First-principles data

Ru in P6$_3$/mmc, random substitution of ruthenium by cobalt, 3.1 for every 100 sites of the host lattice, starting from ferromagnetic order by DFT-PBEsol → typical spacing from one cobalt atom to the closest other cobalt atom 3.69 Å, typical d$_{NN}$(Co→Ru) 2.58 Å, typical spacing from one ruthenium atom to the closest other ruthenium atom 2.61 Å
TaF$_5$(a) → TaF$_4$(a) + F(a) on Si-terminated TaSi$_2$(10$\bar{1}$2) predosed to a coverage of 6.5 I atoms/nm², surface cell area 1.53 nm² by harmonic transition-state theory on r²SCAN+rVV10//rev-vdW-DF2 (remark: the same calculation in rev-vdW-DF2 missed its lab check on clean surfaces' barriers; the search may have missed a lower arrangement of the layer; may be too fast, as any rise to the separated fragments isn't counted) → log10 of the probability of reaction per impinging gas molecule at 300 °C, provided the layer does not block it -13.2
monoclinic ZrO2 in P21/c, F on O's site next to interstitial F, charge +1, spin 1/2, on the O site with 3 Zr at a mean 2.09 Å, about C1 symmetry, nucleus: O with 3 Zr at 2.06 to 2.16 Å, 2.45 Å from the atom with the most spin by PBEsol on HSE06 geometries → isotropic part of the ¹⁷O hyperfine tensor -16.1 MHz, anisotropic ¹⁷O hyperfine coupling constant b (A∥ = a + 2b) -23.5 MHz, nuclear quadrupole coupling constant of ¹⁷O -2.11 MHz, site spin magnetisation (Voronoi-cell integration) 0.150 electrons
diamond cubic Si in Fd$\bar{3}$m, substitutional bismuth adjacent to substitutional bismuth, spin state with total moment 1 μB for defect charge +1 and 0 μB for defect charge 0 by DFT-HSE06 (remark: one charge is never the lowest (negative U); it has rearranged away from the named sites; the pair isn't bound at some charges) → generalised configuration coordinate offset ΔQ between the +1 and 0 charge states 14.33 amu^½ Å, ΔR$_{max}$ between charge states +1 and 0 0.82 Å
short-circuited IrO$_2$(100)/Hf$_{0.5}$Zr$_{0.5}$O$_2$(001)/IrO$_2$(100) capacitor with a polar Pca2_1 film and O-terminated electrodes, 8 cation planes thick, ordered alloy, rutile IrO2 strained to fit the film, abrupt single-domain model, polarization counted from cubic fluorite, with 1/2 O added and 1/2 H added for each outermost cation at its top interface, polarized toward the top interface, at the interface that the polarization points away from by r²SCAN+rVV10 (remark: not checked against measurements; the film reconstructed here) → interfacial Hf–Ir contact density (Hf in the film, Ir in the electrode) 6.3 per nm², minimum distance between Hf in the film and Ir in the electrode 3.09 Å, average Hf(film)–Ir(electrode) contact distance 3.28 Å
gas-phase dissociative ionization e⁻ + MnCp(CO)(N2) → Mn(CO)(N2)⁺ + Cp + 2 e⁻ by B2GP-PLYP-D3(BJ)//ωB97X-D3(BJ) (remark: not checked against measurements; a ground state's spin is unsure; spin-contaminated) → thermodynamic threshold energy at 0 K 9.56 eV
the gas-phase dissociative electron attachment e⁻ + AlBr3(PMe3) → AlBr2(PMe3) + Br⁻ by CCSD(T)//ωB97X-D3(BJ) (remark: not checked against measurements) → thermodynamic threshold energy at 0 K 1.26 eV
amorphous indium-gallium oxide (1:2 In:Ga), Ga atom (bonded to 4 O at 1.82 to 1.88 Å) (the lower in coupling of 2 such), quenched structure 5, no defects by DFT-r2SCAN (remark: such values missed their lab check; a learned potential made the glass) → ⁷¹Ga quadrupolar coupling constant C_Q -13.6 MHz, asymmetry parameter η of the electric field gradient tensor 0.60
amorphous InGaZnO_x (In/Ga/Zn molar ratio 2/3/1), O atom (bonded to 2 In and 2 Ga; 2.86 Å from the defect) at an O vacancy holding two H (charge 0; as two H on metals; the missing O was bonded to 1 In and 2 Ga; nearest metals Ga at 1.8 Å, In at 2.2 Å, Ga at 2.4 Å, Ga at 3.4 Å and Ga at 3.8 Å) by HSE06 on r²SCAN geometries (remark: such values missed their lab check; a learned potential made the glass) → NQCC C_Q for ¹⁷O -3.60 MHz
SiH$_3$Cl(a) → SiH$_2$Cl(a) + H(a) on Si-terminated Mo$_3$Si(110) predosed to a coverage of 8.9 Cl atoms/nm², surface cell area 1.35 nm² by optB88-vdW//rev-vdW-DF2 (remark: not checked against measurements) → ΔE$_r$ (each adsorbed species calculated separately) 0.88 eV
the fourth transition state in the aqueous cleavage of the W-O bond of WO2(OH)-OWO2OH (a cluster model of WO3) by HF2⁻, 4 further explicit waters, etchant at 1 mol/L, a path on which the metal first binds the new group; at this point: W-O breaks by B3LYP-D4/C-PCM → W–O(leaving group) distance 3.213 Å, modulus of the imaginary frequency ω$_i$ 32 cm^-1
TaTiN$_2$ in I4$_1$/amd, $\mathrm{H_{i}}$ diffusion, highest TS for 2D diffusion in the (001) plane, H coordination: 1 N by DFT-r2SCAN (remark: the real crystal is probably full of vacancies, unlike this ideal one) → energy ħω of the lower of the two H modes transverse to the diffusion path (frozen lattice) 161 meV, energy ħω of the higher of the two H modes transverse to the diffusion path (frozen lattice) 177 meV
amorphous indium-zinc oxide (2:1 In:Zn), Zn atom (with a share of the trapped electrons; neighbours O at 1.94, 1.94 and 2.29 Å; nearest metal In at 2.72 Å; 2.82 Å from the defect) at an O vacancy holding one H (charge -1; as H on metal; the missing O was bonded to 4 In; nearest metals In at 1.7 Å, In at 2.4 Å, In at 2.5 Å, In at 2.5 Å and Zn at 2.8 Å) by r²SCAN ΔSCF (remark: not checked against measurements; a learned potential made the glass; it may ionize in a larger cell; metals trap two of the electrons, and in HSE06 such forms are almost never as stable as charge +1; includes a lasting rearrangement of the glass; without the cell's charged background, about 0.2 eV higher per unit of positive charge) → Zn 2p core-level shift (CLS) from the mean Zn binding energy in the pristine film 0.31 eV
a free-standing (010) film of 6 cation layers cut from polar orthorhombic (Pca21) Hf0.5Zr0.5O2, polar axis c, Hf and Zr in alternate planes, at -3% biaxial strain, bare by PBEsol on r²SCAN+rVV10 geometries (remark: not checked against measurements; it may have no barrier to the lower form; only metastable) → specific surface energy (mean of both faces, relative to the equally strained crystal) 1.87 J m⁻², E$_{rel}$ (ref. bulk m-phase, P21/c, at zero strain) 612.5 meV per cation, size of the vacuum-level shift from one face to the other 0.02 eV
second activated complex formed as HCl splits the aluminum–phosphorus bond of AlCl2(H2O)-PH2 (a cluster mimicking AlP) in aqueous solution, 3 further explicit waters, etchant at 1 mol/L, its parts already together, a path on which the metal first binds the new group; at this point: Al-Cl forms by B3LYP-D4/C-PCM → Al–P(leaving group) distance 2.507 Å, modulus of the imaginary frequency ω$_i$ 66 cm^-1, Al-Cl distance (forming bond) 3.151 Å, angle θ between the incipient bond and the bond to the leaving group (LG) 74 degrees
amorphous indium-gallium oxide (1:5 In:Ga), In atom (bonded to 6 O; to 5 O without the defect; 2.78 Å from the defect) at interstitial H (charge +1; as a hydroxyl; nearest metals Ga at 2.5 Å, Ga at 2.6 Å, In at 2.8 Å, Ga at 2.8 Å and Ga at 2.8 Å) by DFT-r2SCAN (remark: such values missed their lab check, which had only other elements; a learned potential made the glass; includes a lasting rearrangement of the glass) → ¹¹⁵In NMR quadrupolar coupling parameter C_Q -104 MHz, asymmetry parameter η of the electric field gradient tensor 0.56
reaction ScCp2Cl* → ScCp2* + Cl* on Al/Sc-terminated Al3Sc(111) precovered with 10.3 H per nm², surface cell area 2.03 nm² by rev-vdW-DF2 → Sc-Cl bond length in the transition state (breaking bond) 3.32 Å, imaginary frequency of the transition state (magnitude, rigid slab) 58 cm^-1, net atomic Bader charges summed over the adsorbate in the transition state -0.24 e, ΔZPE‡ (forward) -0.01 eV
S-doped InSb (F-43m, 9.0×10²⁰ cm⁻³, 6.25% of Sb sites substituted), neutral dopants in a periodic supercell, lattice constants fixed at the undoped r2SCAN+rVV10 values, without SOC by DFT-r2SCAN (remark: not checked against measurements) → rigid-band Fermi level above the CBM of the pristine host at the same electron density 1.082 eV, Fermi-level density of states N(E$_F$) for the same number of electrons in rigid host bands 4.1e+21 per eV per cm³
wurtzite GaN, tin atom occupying a gallium lattice site adjacent to interstitial hydrogen, μ$_{tot}$(q = +1) = 1 μB, μ$_{tot}$(q = 0) = 0 μB, q = +1 in a metastable atomic configuration by DFT-HSE06 (remark: one charge is never the lowest (negative U)) → trap level E$_t$ − E$_v$ (+/0) 1.14 eV, trap depth E$_c$ − E$_t$ (+/0) 2.07 eV
CoSi in P2$_1$3, $\mathrm{I_{i}}$ diffusion, I on the Si sublattice in equilibrium, displaced Si ejected, ambient 1 bar of I2, dilute-limit, compound formation neglected by RPBE + harmonic transition-state theory on rescaled r²SCAN geometries and vibrations (remark: not checked against measurements; the small cell strains the interstitial, raising its energy; the small cell strains the saddle, raising its energy; one saddle of the network is mostly a move of host atoms, with an assumed prefactor) → log₁₀ of the permeability Φ (atoms m⁻¹ s⁻¹) at 100 °C -167.7, log₁₀ of the permeability Φ (atoms m⁻¹ s⁻¹) at 400 °C -85.8, log₁₀ of the permeability Φ (atoms m⁻¹ s⁻¹) at 800 °C -47.8
BN in F-43m, Be on B's site next to interstitial H, charge 0, Cs symmetry, atom: the defect's H, with 1 N and 1 Be as neighbours by DFT-r2SCAN → on-site force constant along the stiffest axis (all other atoms fixed) 38.0 eV/Å², on-site force constant along the intermediate principal axis (all other atoms fixed) 9.66 eV/Å², smallest eigenvalue of the on-site force-constant matrix with all other atoms held fixed 2.92 eV/Å², decrease in harmonic zero-point energy on replacing hydrogen with deuterium 99 meV
β-Si$_3$N$_4$, boron atom occupying a silicon lattice site adjacent to a magnesium atom occupying a silicon lattice site, charge 0, spin 1/2, about C1 symmetry, nucleus: Si with 4 N at 1.70 to 1.92 Å, 2.72 Å from the atom with the most spin by DFT-HSE06 (remark: the isotropic part lacks core polarization) → smallest-magnitude principal value of the ²⁹Si hyperfine tensor -38.0 MHz, intermediate-magnitude principal value of the ²⁹Si hyperfine tensor -38.5 MHz, largest-magnitude principal value of the ²⁹Si hyperfine tensor -51.2 MHz
Cu in Fm$\bar{3}$m, Ag_Cu-B_i pair, 2.14 Å pair in a 108-site cell, 4 host atoms common to both first shells, B–Cu coordination number 5 by PBEsol on rescaled r²SCAN geometries (remark: not checked against measurements; the lone B has another site of nearly the same energy) → E$_{bind}$ (> 0 attractive, < 0 repulsive) -0.301 eV
O interstitial near the o-HfO$_2$(100)/a-SiO$_2$ interface, 4.8 Å into the amorphous SiO2 from interface 1, bonded to 2 Si at charge 0, bonded to 2 Si at charge -2, Fermi level at the VBM of orthorhombic HfO2, against O2 molecules by DFT-r2SCAN (remark: one site in one model; the defect moves or rebonds away from this site; its depth differs with its charge; not checked against measurements) → E$_{form}$(q = -1) 3.99 eV, E$_{form}$(q = -2) 5.76 eV